Computed values

At the r2SCAN+D4 level, neutral gallium on the indium site (Ga_In) (site 1 of 3) in In₃Ga₄PAs₆ (space group R3m, rhombohedral) (relative to the pure elements, supercell of 42 atoms) shows an E_f of -0.34 eV.

At the BEEF-vdW level, a neutral O vacancy (next to 1 Ta and 1 Ti) in Sr4TaTi3O12 (space group Im-3m) (40-atom cell, from the pure elements) (remark: doubtful: it includes the strain energy of another functional's geometry) shows an E_f of 6.20 eV.

According to HSE06, a neutral aluminum interstitial (Alᵢ) in GaAl₇As₄Sb₄ (space group R3, rhombohedral) (relative to the pure elements, supercell of 32 atoms) (remark: doubtful: it includes the strain energy of another functional's geometry) has an E_f of 1.94 eV.

At the r2SCAN level, a neutral vacancy on the arsenic sublattice (V_As) (4-fold site) in Sr₃Cu₂Zn₂As₄ (space group P3̄m1, trigonal) (relative to the pure elements, supercell of 33 atoms) shows an E_f of 3.29 eV.

According to PET-OMAD-S (machine-learned potential), a neutral vacancy on the zinc sublattice (V_Zn) in BaCaZnSb₂ (space group Cmc2₁, orthorhombic) (relative to the pure elements, supercell of 30 atoms) has an E_f of 1.60 eV.

At the vdW-DF-cx level, a neutral Pt vacancy (site 1 of 2) in TiPt4S10 (space group P-3m1) (45-atom cell, from the pure elements) (remark: doubtful: it includes the strain energy of another functional's geometry) shows an E_f of 4.46 eV.

According to TM, a neutral vacancy on the aluminum sublattice (V_Al) (site 5 of 7) in Ti₅Al₁₁ (space group P4mm, tetragonal) (Ti-rich case, periodic cell with 32 atoms) (remark: doubtful: it includes the strain energy of another functional's geometry) has an E_f of 2.13 eV.

According to LDA, a neutral vacancy on the tellurium sublattice (V_Te) (site 1 of 3) in TaW₃S₅Te₃ (space group Pm, monoclinic) (relative to the pure elements, supercell of 24 atoms) (remark: doubtful: it includes the strain energy of another functional's geometry) has an E_f of 2.68 eV.

According to r2SCAN, a neutral rubidium interstitial (Rbᵢ) in RbGaSbH (space group P3m1, trigonal) (relative to the pure elements, supercell of 36 atoms) (remark: doubtful: the k-mesh, or the interpolation on it, may be too coarse) has an E_f of 2.07 eV.

According to HSE06, a neutral vacancy on the palladium sublattice (V_Pd) (6-fold site) in CaPdNi₂ (space group R3̄m, rhombohedral) (relative to the pure elements, supercell of 36 atoms) (remark: doubtful: it includes the strain energy of another functional's geometry) has an E_f of 2.21 eV.

According to PBEsol, neutral nickel on the hafnium site (Ni_Hf) in Hf₂CoNi₃Si₄ (space group P4̄m2, tetragonal) (relative to the pure elements, supercell of 40 atoms) has an E_f of 3.36 eV.

According to PET-OMat-S (machine-learned potential), a neutral vacancy on the tin sublattice (V_Sn) in NaCl-type tin monoarsenide (Sn-rich case, periodic cell with 32 atoms) has an E_f of 1.24 eV.

According to MACE-MPA-0 (machine-learned potential), a neutral Ba interstitial in Li4Ba3Bi4 (space group C2/m) (33-atom cell, from the pure elements) has an E_f of 0.94 eV.

At the r2SCAN level, a neutral P-on-S antisite (next to 2 Cu and 2 Pt) in PtCuPS2 (space group Cmc21) (30-atom cell, from the pure elements) shows an E_f of 0.99 eV.

At the PET-OMat-S (machine-learned potential) level, a neutral vacancy on the copper sublattice (V_Cu) (next to 4 Co and 8 Cu) in RuCo₆Cu₅ (space group Pm, monoclinic) (relative to the pure elements, supercell of 48 atoms) shows an E_f of 1.19 eV.

At the r2SCAN+D3(BJ)-ATM level, a neutral vacancy on the oxygen sublattice (V_O) in MgLa₂MoO₆ (space group R3̄, rhombohedral) (relative to the pure elements, supercell of 30 atoms) (remark: doubtful: it includes the strain energy of another functional's geometry) shows an E_f of 5.41 eV.

At the PBEsol level, a neutral nickel interstitial (Niᵢ) in Ni₂In₂Bi (space group P3m1, trigonal) (relative to the pure elements, supercell of 30 atoms) shows an E_f of 0.60 eV.

According to PBEsol, a neutral vacancy on the arsenic sublattice (V_As) (site 1 of 2) in B₄PAs₂Sb (space group R3m, rhombohedral) (relative to the pure elements, supercell of 32 atoms) (remark: doubtful: the cell, or its vacuum, may be too small for this result) has an E_f of 4.18 eV.

According to MS-PBEl, neutral iron on the cobalt site (Fe_Co) in FeCoSi (space group P6̄2m, hexagonal) (relative to the pure elements, supercell of 27 atoms) (remark: doubtful: it includes the strain energy of another functional's geometry) has an E_f of 0.20 eV.

According to rVV10, a neutral vacancy on the germanium sublattice (V_Ge) (next to 6 Pt and 1 Ru) in RuPt₄NiGe₄ (space group Amm2, orthorhombic) (relative to the pure elements, supercell of 30 atoms) (remark: doubtful: it includes the strain energy of another functional's geometry) has an E_f of 1.45 eV.

At the LDA level, a neutral magnesium interstitial (Mgᵢ) in CaMg₂AsSb (space group P3m1, trigonal) (relative to the pure elements, supercell of 45 atoms) (remark: doubtful: it includes the strain energy of another functional's geometry) shows an E_f of 1.33 eV.

According to PBEsol, a neutral Cu vacancy in TiCuAl2 (space group P1) (36-atom cell, from the pure elements) has an E_f of 1.30 eV.

At the PBEsol level, a neutral vacancy on the barium sublattice (V_Ba) in BaMnRhP₂ (space group I4̄m2, tetragonal) (relative to the pure elements, supercell of 25 atoms) shows an E_f of 3.31 eV.

According to LDA, a neutral vacancy on the barium sublattice (V_Ba) (9-fold site) in Ba₈Bi₅Se (space group I4̄, tetragonal) (relative to the pure elements, supercell of 28 atoms) (remark: doubtful: it includes the strain energy of another functional's geometry) has an E_f of 3.43 eV.